orthorhombic As1 Ni1 Sc1 in Pnma
functional: DFT (r2SCAN)
G: 76 GPa
Young's modulus E: 193 GPa